Simulation summary

r²SCAN gives a complex of a substitutional phosphorus atom and a hydrogen interstitial in diamond-cubic germanium (at the measured lattice, charge 0, atom: Ge with 1 H at 1.60 Å, 3 Ge at 2.42 Å and 1 P at 3.11 Å, 1.6 Å from the defect) a net Bader charge on Ge in the ground state of 0.28 e and a change in Ge Bader charge relative to the perfect crystal of 0.28 e.